Computed values

| Compound | Functional | Remark | W_sep [J/m^2] |
|---|---|---|---|
| Fm-3m NiSi2(111) on R-3m RbTmS2(0001) | r2SCAN+rVV10 | this method failed a lab check: work of separation | 0.399 |